DFT results

When BiNiTaO6 (P4_2nm) is calculated with r²SCAN+U, the effective mass of conduction electrons within the a–b plane is 1.1 m₀ and the electron effective mass along c is 2.5 m₀. We ran r²SCAN+U on La2ZnVO6 (P21/c) and found that its electron effective mass m_e* at 17° from c is 9.2 m₀, its electron effective mass m_e* along the b direction is 14 m₀ and its m_n* at 17° to the bc-plane normal is 16 m₀. When Li2SnGeBr6 (R3) is calculated with r²SCAN+rVV10, the effective mass of conduction electrons within the a–b plane is 1.2 m₀ and the electron effective mass along c is 0.98 m₀. We ran r²SCAN+U on W4O4(PO4)5 (Cc) and found that its electron effective mass m_e* at 11° from c is 20 m₀ and its electron effective mass m_e* along the b direction is 32 m₀. We ran r2SCAN on BiCuMo2O8 (P1) and found that its effective mass of electrons at an angle of 14° to [1−11] is 0.95 m₀, its effective mass of electrons at an angle of 15° to [10−1] is 1.4 m₀ and its effective mass of electrons at an angle of 5° to [111] is 3.1 m₀. When Tl2PdI4 (P4/mmm) is calculated with r²SCAN+rVV10, the effective mass of conduction electrons within the a–b plane is 0.38 m₀ and the electron effective mass along c is 2.9 m₀. We ran r²SCAN+rVV10 on CdNpO2(TeO3)2 (C2/m) and found that its electron effective mass m_e* along the b direction is 1.5 m₀. When LiGa3I4 (I4/mmm) is calculated with r²SCAN+rVV10, the effective mass of conduction electrons within the a–b plane is 0.25 m₀ and the electron effective mass along c is 0.52 m₀. When Ca6PoSe5 (C2/m) is calculated with r²SCAN+rVV10, the effective mass of electrons at an angle of 6° to [10−1] is 0.39 m₀, the effective mass of electrons at an angle of 6° to [101] is 0.40 m₀ and the electron effective mass m_e* along the b direction is 0.41 m₀. We ran r2SCAN on erbium monosilicate (P2_1/c) and found that its effective mass of electrons at an angle of 24° to [101] is 0.53 m₀, its effective mass of electrons at an angle of 6° to [10−1] is 0.61 m₀ and its electron effective mass m_e* along the b direction is 0.66 m₀. When Hf2(PO4)2(SeO4) (Cc) is calculated with r2SCAN, the m_n* at 2° to the bc-plane normal is 0.73 m₀, the electron effective mass m_e* at 2° from c is 9.6 m₀ and the electron effective mass m_e* along the b direction is 13 m₀. When SmOCl (P4/nmm) is calculated with r2SCAN, the effective mass of conduction electrons within the a–b plane is 0.46 m₀ and the electron effective mass along c is 0.70 m₀. We ran r2SCAN on Na3AgO2 (Ibam) and found that its electron effective mass m_e* along the a direction is 0.61 m₀, its electron effective mass m_e* along the b direction is 0.72 m₀ and its electron effective mass along c is 0.77 m₀. When Cs3AgMg2Br8 (P-3m1) is calculated with r²SCAN+rVV10, the effective mass of conduction electrons within the a–b plane is 0.38 m₀ and the electron effective mass along c is 0.54 m₀. When neodymium oxytungstate (C2/c) is calculated with r2SCAN, the electron effective mass m_e* at 19° from c is 1.9 m₀, the m_n* at 19° to the bc-plane normal is 5.0 m₀ and the electron effective mass m_e* along the b direction is 9.6 m₀. We ran r²SCAN+rVV10 on KIBr6 (P1) and found that its electron effective mass m_e* at 3° from c is 0.40 m₀, its effective mass of electrons at an angle of 24° to [110] is 16 m₀ and its effective mass of electrons at an angle of 23° to [1−10] is 36 m₀. We ran r2SCAN on CaGaIO6 (P-31c) and found that its effective mass of conduction electrons within the a–b plane is 0.55 m₀ and its electron effective mass along c is 0.77 m₀. When InSbTe3 (Pnma) is calculated with r²SCAN+rVV10, the electron effective mass m_e* along the b direction is 0.25 m₀, the electron effective mass along c is 0.44 m₀ and the electron effective mass m_e* along the a direction is 0.55 m₀. When bismuth manganite (P2_1/c) is calculated with r²SCAN+U, the electron effective mass m_e* along the b direction is 0.69 m₀, the effective mass of electrons at an angle of 9° to [101] is 1.1 m₀ and the effective mass of electrons at an angle of 10° to [10−1] is 2.7 m₀. When C13H14BrN3O2 (P-1) is calculated with r²SCAN+rVV10, the effective mass of electrons at an angle of 7° to [10−1] is 3.2 m₀ and the effective mass of electrons at an angle of 27° to [101] is 5.8 m₀. When C14H10N2O2 (P-1) is calculated with r²SCAN+rVV10, the effective mass of electrons at an angle of 5° to [011] is 2.3 m₀, the m_n* at 5° to the bc-plane normal is 17 m₀ and the effective mass of electrons at an angle of 2° to [01−1] is 47 m₀. We ran r²SCAN+rVV10 on Cs3KAg2As2 (Pm) and found that its electron effective mass m_e* along the b direction is 0.31 m₀, its electron effective mass along a direction 12° from [100] is 0.51 m₀ and its electron mass 12° off the ab-plane normal is 0.69 m₀. We ran r2SCAN on NaBiMoO4(SO4) (I-4) and found that its effective mass of conduction electrons within the a–b plane is 1.7 m₀ and its electron effective mass along c is 1.9 m₀. When RbMnF4·H2O (C2/c) is calculated with r²SCAN+U, the electron effective mass m_e* along the b direction is 8.8 m₀, the effective mass of electrons at an angle of 15° to [101] is 15 m₀ and the effective mass of electrons in the [10−1] direction is 36 m₀.